Calculated properties

compound  system  method  remark  C_Q(⁷¹Ga) [MHz]  asymmetry parameter η of the electric field gradient tensor
InGaZnO4 in a low-density amorphous state at 5.53 g/cm³  Ga atom (neighbours O at 1.81, 1.85, 1.85 and 1.86 Å; nearest metal Zn at 2.69 Å; 2.07 Å from the defect) at an O vacancy (charge +2; the missing O was bonded to 3 Ga and 1 Zn; nearest metals Ga at 2.1 Å, Zn at 2.3 Å, Ga at 2.4 Å, Ga at 2.4 Å and Ga at 3.1 Å)  LAK on r2SCAN geometries  such values missed their lab check; a learned potential made the glass  -9.8  0.71